Si dangling bond with three N back-bonds plus an added H atom near the interface between Si<sub>3</sub>N<sub>4</sub> and the polar faces of GaN, 5.1 Å into the amorphous Si3N4 from interface 2, the N face, (000-1), of GaN against Si3N4
functional: HSE06
remark: one site in one model; a lower structure may be missing; a form with H as a separate proton is probably lower; not checked against measurements
H binding energy (positive if bound) relative to interstitial H 1.8 Å into amorphous Si<sub>3</sub>N<sub>4</sub>, Fermi level at the VBM of GaN: -3.41 eV